Simulation summary

With HSE06, we obtain for a (010)-oriented Ni3La3Ge2 surface (Cmcm) (10.3 Å film) an average DOS within approximately ±0.2 eV of the Fermi level of 0.514 states/eV per atom.